First-principles data

[G0W0 with the Wannier-Mott model (from r2SCAN)] CaZrN2 (R-3m) (remark: with the binding by the Wannier-Mott model): G0W0-BSE energy of the first direct exciton = 2.15 eV
[G0W0 with the Bethe-Salpeter equation (from r2SCAN)] monoclinic dithiobiurea (C2/c): G0W0-BSE energy of the first direct exciton = 4.28 eV, calculated excitonic binding energy entering the optical bandgap = 1.88 eV